polar orthorhombic (Pca21) HfO2 with Ba on 3.12% of the cation sites and compensating vacancies on 1.56% of the O sites, clamped to the polar phase's (111) plane at -2% biaxial strain, in its own lowest orientation, one quasi-random Hf31BaO63 cell by r2SCAN+rVV10 => ECN(Ba) 6.9, mean interatomic distance from Ba to its bonded neighbors 2.572 angstrom, ECN(Hf) 6.7, mean interatomic distance from Hf to its bonded neighbors 2.115 angstrom, ECN(O) 3.3, mean interatomic distance from O to its bonded neighbors 2.115 angstrom